[r²SCAN] InGaZnO4 (amorphous, low density, 5.24 g/cm³), Ga atom (bonded to 4 O; 3.55 Å from the defect) at an O vacancy holding two H (charge +2; as one H on metal and a hydroxyl; the missing O was bonded to 2 In and 2 Zn; nearest metals In at 2.0 Å, In at 2.2 Å, Zn at 2.2 Å, Zn at 2.3 Å and Ga at 3.4 Å) (remark: not checked against measurements; a learned potential made the glass; without the cell's charged background, about 0.2 eV higher per unit of positive charge; with the core hole its sign may differ): initial-state Ga 1s binding energy relative to the average for gallium in the defect-free film = 0.26 eV, initial-state Ga 1s core-level binding energy shift relative to the same atom in the defect-free structure = 0.21 eV